Simulation summary

r2SCAN gives a neutral vacant scandium site (Va_Sc) in cubic ScVF6 (space group Fm-3m) (simulation box of 32 atoms) a mean outward shift of the defect site's first shell of neighbours of 0.201 Å and a largest shift of a host atom of 0.201 Å.

r2SCAN predicts that a neutral vacant bromine site (Va_Br) in tetragonal KIn2ClBr2 (space group I4/mmm) (simulation box of 30 atoms) has a mean outward shift of the defect site's first shell of neighbours of -0.316 Å and a largest shift of a host atom of 0.848 Å.

r2SCAN+rVV10 gives neutral tellurium on the tantalum site (Te_Ta) (6-fold site) in triclinic TaWS3Te (space group P1) (simulation box of 24 atoms) a mean outward shift of the defect site's first shell of neighbours of 0.138 Å and a largest shift of a host atom of 0.203 Å.

r2SCAN gives a neutral Pd-on-Cu antisite in LaPd8Cu4 (space group C2/m) (26-atom cell) a mean outward shift of the defect site's first shell of neighbours of 0.043 Å and a largest shift of a host atom of 0.057 Å.

r2SCAN predicts that a neutral vacant palladium site (Va_Pd) (4-fold site) in tetragonal La2Pd3AgGe4 (space group P-4m2) (simulation box of 30 atoms) has a mean outward shift of the defect site's first shell of neighbours of 0.117 Å and a largest shift of a host atom of 0.130 Å.

r2SCAN+D3(BJ) gives neutral sulfur on the tellurium site (S_Te) (site 1 of 3) in monoclinic ordered InTe0.375Se0.5S0.125 (space group Pm) (simulation box of 32 atoms) a mean outward shift of the defect site's first shell of neighbours of -0.084 Å and a largest shift of a host atom of 0.129 Å.

PBEsol gives neutral ruthenium on the tantalum site (Ru_Ta) in cubic TaMnRuGa (space group F-43m) (simulation box of 32 atoms) a mean outward shift of the defect site's first shell of neighbours of -0.039 Å and a largest shift of a host atom of 0.055 Å.

r2SCAN predicts that a neutral vacant niobium site (Va_Nb) (site 3 of 5) in tetragonal Nb14ZnSn (space group P4/mmm) (simulation box of 32 atoms) has a mean outward shift of the defect site's first shell of neighbours of -0.183 Å and a largest shift of a host atom of 0.184 Å.

PBEsol predicts that a neutral vacant aluminum site (Va_Al) (site 3 of 3) in rhombohedral CoAg3Al3 (space group R3m) (simulation box of 28 atoms) has a mean outward shift of the defect site's first shell of neighbours of -0.008 Å.

r2SCAN predicts that a neutral vacant scandium site (Va_Sc) (site 2 of 2) in rhombohedral Mg3Sc6O (space group R-3m) (simulation box of 40 atoms) has a mean outward shift of the defect site's first shell of neighbours of 0.097 Å and a largest shift of a host atom of 0.260 Å.

r2SCAN+D3(BJ) predicts that neutral titanium on the tellurium site (Ti_Te) (site 6 of 7) in trigonal ordered Zr0.75Ti0.25Se0.25Te1.75 (space group P3m1) (simulation box of 36 atoms) has a mean outward shift of the defect site's first shell of neighbours of -0.076 Å and a largest shift of a host atom of 0.165 Å.

PBEsol gives a neutral vacant iron site (Va_Fe) in tetragonal MnFe2Ni (space group I4/mmm) (simulation box of 36 atoms) (remark: doubtful) a mean outward shift of the defect site's first shell of neighbours of -0.019 Å and a largest shift of a host atom of 0.050 Å.

r2SCAN+rVV10 gives neutral tellurium on the sulfur site (Te_S) (site 4 of 4) in monoclinic WSTe (space group Cm) (simulation box of 24 atoms) a mean outward shift of the defect site's first shell of neighbours of 0.081 Å and a largest shift of a host atom of 0.149 Å.

r2SCAN predicts that a neutral vacant hafnium site (Va_Hf) in orthorhombic HfGa2 (space group Cmmm) (simulation box of 36 atoms) has a mean outward shift of the defect site's first shell of neighbours of -0.099 Å and a largest shift of a host atom of 0.238 Å.

r2SCAN predicts that a neutral Ag-on-In antisite (next to 9 Ag and 3 In) in Ag5In4 (space group P-1) (36-atom cell) has a mean outward shift of the defect site's first shell of neighbours of -0.067 Å and a largest shift of a host atom of 0.310 Å.

PBEsol gives a neutral vacant manganese site (Va_Mn) in triclinic MnCr2Se4 (space group P-1) (simulation box of 28 atoms) a mean outward shift of the defect site's first shell of neighbours of -0.034 Å and a largest shift of a host atom of 0.085 Å.

r2SCAN+D3(BJ) predicts that neutral tellurium on the sulfur site (Te_S) (site 5 of 5) in trigonal ordered NbWS2.5Te1.5 (space group P3m1) (simulation box of 36 atoms) has a mean outward shift of the defect site's first shell of neighbours of 0.138 Å and a largest shift of a host atom of 0.157 Å.

r2SCAN gives a neutral Ag-on-Ni antisite in NiAgAl3 (space group P3m1) (45-atom cell) a mean outward shift of the defect site's first shell of neighbours of 0.086 Å and a largest shift of a host atom of 0.128 Å.

r2SCAN+D3(BJ) predicts that neutral zirconium on the hafnium site (Zr_Hf) (site 1 of 2) in monoclinic Hf2ZrTaS8 (space group P2/m) (simulation box of 24 atoms) has a mean outward shift of the defect site's first shell of neighbours of 0.018 Å and a largest shift of a host atom of 0.018 Å.

r2SCAN+rVV10 predicts that a neutral vacant sulfur site (Va_S) (site 2 of 4) in trigonal Hf2TaS4Se2 (space group P3m1) (simulation box of 36 atoms) has a mean outward shift of the defect site's first shell of neighbours of 0.420 Å and a largest shift of a host atom of 0.454 Å.

r2SCAN gives a neutral vacant nickel site (Va_Ni) (site 2 of 2) in rhombohedral MgNi2AsO6 (space group R3) (simulation box of 40 atoms) a mean outward shift of the defect site's first shell of neighbours of 0.117 Å and a largest shift of a host atom of 0.291 Å.

r2SCAN predicts that a neutral La-on-V antisite in LaVO3 (space group R-3c) (30-atom cell) (remark: not the ground state) has a mean outward shift of the defect site's first shell of neighbours of 0.258 Å and a largest shift of a host atom of 0.345 Å.

r2SCAN gives a neutral vacant fluorine site (Va_F) (4-fold site) in tetragonal RbLi2F3 (space group I4/mmm) (simulation box of 30 atoms) a mean outward shift of the defect site's first shell of neighbours of 0.094 Å and a largest shift of a host atom of 0.094 Å.

HSE06 gives a neutral O vacancy (next to 1 Cd, 1 Mg and 4 Zn) in MgCdZn2O4 (space group Cmmm) (32-atom cell) a mean outward shift of the defect site's first shell of neighbours of -0.040 Å and a largest shift of a host atom of 0.616 Å.

r2SCAN gives neutral gold on the copper site (Au_Cu) (next to 1 Au and 11 Cu) in orthorhombic AuCu4 (space group Immm) (simulation box of 35 atoms) a mean outward shift of the defect site's first shell of neighbours of 0.066 Å and a largest shift of a host atom of 0.090 Å.

r2SCAN gives neutral silicon on the nickel site (Si_Ni) (site 3 of 4) in tetragonal TaNi9Si2 (space group P4/mmm) (simulation box of 48 atoms) a mean outward shift of the defect site's first shell of neighbours of -0.003 Å and a largest shift of a host atom of 0.118 Å.

r2SCAN gives neutral arsenic on the germanium site (As_Ge) (site 1 of 2) in tetragonal La8Ge5As (space group I-4) (simulation box of 28 atoms) a mean outward shift of the defect site's first shell of neighbours of 0.006 Å and a largest shift of a host atom of 0.022 Å.

r2SCAN predicts that neutral iron on the cobalt site (Fe_Co) (14-fold site) in hexagonal FeCo5Ge3 (space group P63/mcm) (simulation box of 36 atoms) has a mean outward shift of the defect site's first shell of neighbours of -0.017 Å and a largest shift of a host atom of 0.358 Å.

r2SCAN gives a neutral O vacancy (next to 1 Nb and 1 Ta) in K4Ta3NbO12 (space group Im-3m) (40-atom cell) a mean outward shift of the defect site's first shell of neighbours of 0.062 Å and a largest shift of a host atom of 0.080 Å.

r2SCAN predicts that a neutral vacant zirconium site (Va_Zr) (site 1 of 5) in rhombohedral HfZr5NbN7 (space group R3m) (simulation box of 42 atoms) has a mean outward shift of the defect site's first shell of neighbours of 0.070 Å and a largest shift of a host atom of 0.193 Å.

r2SCAN predicts that a neutral vacant barium site (Va_Ba) in tetragonal BaAuZn2Ge (space group I4mm) (simulation box of 25 atoms) has a mean outward shift of the defect site's first shell of neighbours of -0.041 Å and a largest shift of a host atom of 0.157 Å.

PBEsol gives a neutral vacant nitrogen site (Va_N) (site 3 of 3) in orthorhombic Ti3CrN4 (space group Pmmm) (simulation box of 32 atoms) a mean outward shift of the defect site's first shell of neighbours of 0.045 Å and a largest shift of a host atom of 0.057 Å.